Cd1 Mo1 O6 Sn1 (space group P312, no. 149), (11-20) facet, 8.0 Å slab
functional: PBE
ionization energy: 7.2 eV

Al2 Se1 Te1, freestanding sheet
functional: PBEsol
remark: doubtful
electron affinity: 3.7 eV

Nb1 Si4 Ti1 (space group Amm2, no. 38), (010) facet, 7.0 Å slab
functional: PBE
remark: doubtful: it includes the strain energy of another functional's geometry
surface energy: 1.8 J/m2

C6 Hf1 Nb1 Ta4 (space group Cmmm, no. 65)
functional: PET-OMat-S (machine-learned potential)
energy of formation: -0.7 eV/atom